Simulation summary

Q: What does HSE give for the Ag2SrSbAs (100) surface in P4/nmm (t_film = 6.9 Å) (remark: doubtful)?
A: The density of states within about 0.2 eV of the Fermi energy is 0.344 states/eV per atom.

Q: What does DFT-LDA give for ScTiCo2 in Fm-3m?
A: The density of states within about 0.2 eV of the Fermi energy is 1.020 states/eV per atom, the Fermi velocity averaged over the Fermi surface is 2.988 10⁵ m/s and the largest atomic spin magnetic moment is 0.000 μ_B.

Q: What does v2-sregTM give for the (001) surface of Ti2ZnO in Cmcm (10.3 Å film)?
A: The density of states within about 0.2 eV of the Fermi energy is 0.673 states/eV per atom.

Task: estimate the HSE result for the Al6Ir5 (001) surface in Immm (t_film = 19.0 Å).
Answer: density of states within about 0.2 eV of the Fermi energy 0.220 states/eV per atom

Q: What does HSE give for the HfScP2 (10-10) surface in R-3m (t_film = 6.4 Å)?
A: The density of states within about 0.2 eV of the Fermi energy is 0.471 states/eV per atom.

Q: What does TASK give for the MoNb4 (101) surface in I4/m (t_film = 8.8 Å)?
A: The density of states within about 0.2 eV of the Fermi energy is 0.972 states/eV per atom.

Task: estimate the r2SCAN+SOC result for the (110) surface of LaZnAl in C2/m (11.8 Å film).
Answer: density of states within about 0.2 eV of the Fermi energy 0.588 states/eV per atom

Q: What does r²SCAN give for the Ga2Ru2V3 (10-11) surface in R-3m (t_film = 10.7 Å)?
A: The density of states within about 0.2 eV of the Fermi energy is 0.638 states/eV per atom.